1. theta-aluminum(III) oxide, Mg_{Al}-Mg_{Al} associate, charge-state-specific ground-state geometry: HSEsol (remark: the supercell may bias an open shell's anisotropy; not checked against measurements) gradient of formation energy against tensile biaxial strain, (001) plane, charge +1, p-type limit (EF at VBM) -362 meV/%, rate of change of formation energy with axial tensile strain, stress applied along [100] only, charge +1, electron chemical potential at the valence band maximum -145 meV/%
2. SiH3(NMe2) adsorbed on β-Si3N4(0001) with 6.0 Cl and 6.0 NH per nm², undissociated, 0.67 molecules/nm²: RPBE-D3//r2SCAN+rVV10 (remark: not checked against measurements) binding energy to the surface (negative if bound) -0.32 eV
3. bare GaN(10-10), In atom (bonded to 3 C, and to N of the surface) of intact adsorbed InMe3, coverage 1.01 per nm²: r2SCAN+rVV10 (remark: at best metastable, as a reacted form is lower) smallest bonded In–C distance 2.17 angstrom, distance from In to its farthest bonded C neighbor 2.24 angstrom, length of the In-N bond to the substrate 2.32 angstrom, height h above the top non-H atom of the adsorbate-free slab 2.1 angstrom
4. reaction AlH3(N(CH3)3)* → AlH2(N(CH3)3)* + H* on Al-terminated Al3Ti(110) precovered with 7.1 Br per nm², simulation cell of 1.4 nm² in the surface plane: harmonic transition-state theory on r2SCAN+rVV10//rev-vdW-DF2 (remark: the same calculation in rev-vdW-DF2 missed its lab check on clean surfaces' barriers; the surface itself rearranges; an adsorbed state may be short-lived; the layer has a lower arrangement that the search missed; the layer rearranges into a higher form than its reference, and a lower one may exist; the search may have missed a lower arrangement of the layer; may include a further rebuilding of the surface; may be too fast, as any rise to the separated fragments isn't counted) log10(kf/s⁻¹) at 200 °C 9.8, log10(kf/s⁻¹) at 300 °C 10.3, log10(kf/s⁻¹) at 400 °C 10.7
5. α-cristobalite SiO₂(101) surface with 4.9 single silanol groups per nm², band of the Si-O stretch of OH bonded to Hf and Si (one mode per cell) at the reacting site after the step O-HfCl3* + HCOOH → O-HfCl2(O2CH)* + HCl (earlier: HfCl4 binds at O-H and loses Cl as HCl), lateral cell size 1.6 nm²: r2SCAN+rVV10 (remark: not checked against measurements; the product may have lower forms) absolute IR intensity A per cell (E-field perpendicular to the surface) 41 km/mol
6. CH₃NC(CH)N on θ-CuAl₂(101), Al/Cu termination: r2SCAN+rVV10//rev-vdW-DF2 (remark: the same calculation in rev-vdW-DF2 missed its lab check) formation energy referenced to gas-phase CH₄, NH₃ and H₂ 3.25 eV
7. In₂O₃(111) (bixbyite, clean surface), F atom (in F5Mo; bonded to Mo, and to In of the surface; F-Mo 1.93 Å, F-surface In 2.30 Å; one of 2 alike) of reacted MoF6 (split into F5MoO (with O from the slab, on In) and F (on In)), adsorbate coverage of 0.56 per nm²: HSE06 ΔSCF on r2SCAN+rVV10 geometries (remark: not checked against measurements; other products may be lower; less sure, as electrons probably drifted into a level that the hole pulls down) chemical shift ΔEb of the fluorine 1s binding energy relative to fluorine bonded to molybdenum in MoF₆ vapour -2.04 eV
8. amorphous ternary oxide containing indium and zinc in a mole ratio of 5 to 1, In atom (bonded to 5 O at 2.05 to 2.19 Å), undefected host, quenched structure no. 7: DFT-r2SCAN (remark: such values missed their lab check, which had only other elements; a learned potential made the glass; the sign means little, as η is near 1) C_Q(¹¹⁵In) 164 MHz, electric field gradient asymmetry parameter 0.97
9. aluminium antimonide (F-43m), primary knock-on aluminum atom, single 11.9 eV recoil event in a 144-atom cell at 0 K, 4-fold Sb coordination, launched ~3° from [110] and 38° from the vector to a bonded neighbour, initial line of flight passing 0.2 Å from the Al atom 4.4 Å ahead: r2SCAN molecular dynamics elapsed time t at peak PE 167.4 fs, PKA displacement at the potential energy maximum 5.72 angstrom, minimum Al–Al pair separation r_min attained in the simulation box 2.24 angstrom, closest approach between any aluminum atom and any antimony atom in the cell 2.01 angstrom, minimum Sb–Sb pair separation r_min attained in the simulation box 2.65 angstrom
10. amorphous ternary oxide containing indium and zinc in a mole ratio of 2 to 1, O atom (of a hydroxyl; neighbours Zn at 1.99 Å (which has 4 O), In at 2.30 Å (6 O), In at 2.46 Å (6 O); H at 0.983 Å; 0.98 Å from the defect) at interstitial H (charge +1; as a hydroxyl; nearest metals Zn at 2.4 Å, Zn at 2.6 Å, In at 2.7 Å, In at 2.9 Å and In at 2.9 Å): DFT-r2SCAN (remark: not checked against measurements; a learned potential made the glass; without the cell's charged background, about 0.2 eV higher per unit of positive charge; with the core hole its sign may differ) O 1s binding energy shift without final-state effects, relative to the O average in the defect-free film 1.17 eV, O 1s BE shift (initial state only, same atom, defective minus pristine) 1.56 eV
11. an antiparallel bilayer of GaSe-type InS midway between AbbA BaaB and AbbA CbbC stacking, sites lettered from the bottom, anions in capitals: optB86b-vdW (remark: not checked against measurements) energy referenced to the AbbA BaaB stacking configuration 17.89 meV per unit cell, van der Waals gap (distance between facing atomic planes) 3.080 angstrom
12. SiH₃Cl* → SiH₃* + Cl* step on Co/Si-terminated CoSi(100) carrying 1.3 preadsorbed N,N'-diisopropylacetamidinate (iPr-amd) ligands per nm², 1.56 nm² cell, iPr-amd: N,N'-diisopropylacetamidinate: rev-vdW-DF2 (remark: this method missed its lab check on clean surfaces' barriers; the barrier may be too high, as the path starts above the reactants' lowest state; the clean surface's value is doubtful; the clean surface's cell may differ in width) TS energy shift, covered minus clean surface, gas-referenced 0.09 eV